Cd4MgTe6Zn (P3m1) | DFT-r2SCAN | average electron effective mass: 0.12 m0
Ba5S3SeTe (Cm) | WC (remark: doubtful) | average electron effective mass: 0.41 m0